Computed values

Formula & Symmetry & Method & Theoretical band gap [eV] \\
\hline
RbCd2SbBr2 & P-4m2, No. 115 & DD-RSH-CAM with spin-orbit coupling & 1.65 \\